phonons alone in PBEsol, at 300 K predicts that ScPd5H4 [#5] has an electron mean free path at room temperature of 10.6 nm. phonons alone in PBEsol, at 300 K gives C15 MgZn2 an electron mean free path at room temperature of 22.9 nm.